{"compound": "CaO in the rock-salt structure with Ba occupying 2 of the 16 Ca sites in the cell", "system": "one quasi-random cell, stress-free, space group Fmmm, pseudocubic axes a ≤ b ≤ c", "method": "PBEsol on r2SCAN+rVV10 geometries", "remark": "not checked against measurements", "mean Born effective charge of Ba along a [e]": 2.81, "mean Born effective charge of Ba along b [e]": 2.81, "mean Born effective charge of Ba along c [e]": 2.77, "mean Born effective charge of Ca along a [e]": 2.37, "mean Born effective charge of Ca along b [e]": 2.37, "mean Born effective charge of Ca along c [e]": 2.37}